DFT results

| Crystal | System | Theory | Remark | Standard Gibbs energy change (ΔG°, 25 °C) [kJ mol⁻¹] |
|---|---|---|---|---|
| aqueous conversion of [Ta(C9H6NO)(OH)4] (distorted octahedral, singlet, ligand bound by 1 phenolic O and 1 ring N) to [TaO(C9H6NO)(OH)2] (square pyramidal, singlet, ligand bound by 1 phenolic O and 1 ring N) | balanced by liquid water; ligand, in any protonation state: 8-hydroxyquinolinate | ωB97M-V/SMD//B3LYP-D4 with no outer waters | not checked against measurements | 22.2 |
| aqueous conversion of [Ti(C6H4O2)2(OH)2]²⁻ (distorted octahedral, singlet, ligand bound by 4 phenolic O) to [TiO(C6H4O2)2]²⁻ (square pyramidal, singlet, ligand bound by 4 phenolic O) | balanced by liquid water; ligand, in any protonation state: catecholate | PBE0-D3(BJ)/SMD//B3LYP-D4 with no outer waters | not checked against measurements | 10.5 |